Computed values

Crystal	Space group	Method	Result
rhombohedral Ra4PbF10	R-3m	r2SCAN meta-GGA	dNN(Pb–F) 2.50 Å; dNN(Ra–F) 2.74 Å
tetragonal Au6InSb	I4/mmm	r2SCAN meta-GGA	closest Au–Au contact distance 2.77 Å; dNN(Au–In) 2.77 Å; dNN(Au–Sb) 2.87 Å